SOGGA predicts that SmLa2O4Cl [P4/mmm] has a net magnetic moment of 0.6 μB/atom.
SOGGA predicts that Hg4Zn2S3Te3 [P3m1] (under an applied pressure of 1.5 GPa) has a theoretical band gap of 0.0 eV.
PET-MAD-S 1.6 (machine-learned potential) predicts that rhombohedral BiAlO3 [R3c] (+1.2% uniaxial strain along [11-20]) has a volume of 11 Å³/atom.
rev-vdW-DF2 predicts that Sc2Ni2O7 [Fd-3m] has a theoretical smallest direct gap of 0.891 eV.
PET-OMAD-S (machine-learned potential) gives LiAgIn2Sn2Se8 [Imm2] a bulk modulus of 51 GPa.
In the lab, unstrained ZnS (β, F-43m) shows a band gap of 3.6 eV (0 K). DFT-HSE06 gives zinc monosulfide (ZnS) [P3m1] (-2.4% biaxial (11-20) strain at constant perpendicular cell length) a theoretical band gap of 3.6 eV.
N12 predicts that NaCaP [F-43m] has a refractive index at 193 nm of 1.039, an extinction coefficient at 193 nm of 1.393, a long-wavelength refractive index (mean over directions) of 2.455 and a birefringence (extraordinary less ordinary index) of 0.000.
DFT-PBEsol gives Sr2WAgO6 [C2/m] (+3.6% [001] uniaxial strain, lateral dimensions fixed) a density of states within about 0.2 eV of the Fermi level of 0.336 states/eV per atom, an energy relative to the unstrained cell of 11.26 meV/atom and a uniaxial stress, positive in tension of 7.277 GPa.